Simulation summary

Compound	Space group	Functional	Result
Ag2CdGeS3Se	Cm	HSE06 hybrid DFT	Ag–neighbour distance averaged over the 4 closest atoms 2.585 Å
Sr2Ag3NaS4	Cm, No. 8	r2SCAN meta-GGA	Ag–neighbour distance averaged over the 4 closest atoms 2.680 Å
NaAgAl2S2Te2	C2	r2SCAN meta-GGA	Ag–neighbour distance averaged over the 4 closest atoms 2.763 Å; Na–neighbour distance averaged over the 4 closest atoms 2.916 Å
Ag2HgGeS3Te	Cm	r2SCAN meta-GGA	Ag–neighbour distance averaged over the 4 closest atoms 2.617 Å